Simulation summary

crystal & symmetry & system & theory & total aluminum spin population [electrons] & total oxygen spin population [electrons] \\
\hline
θ-Al$_{2}$O$_{3}$ & C2/m & aluminum vacancy (VAl), q = -2, S = 1/2, 4-fold coordinated Al site with a mean O–Al distance of 1.77 Å, approximate Cs symmetry & DD-PBE0 on HSE06 geometries & -0.01 & 1.01 \\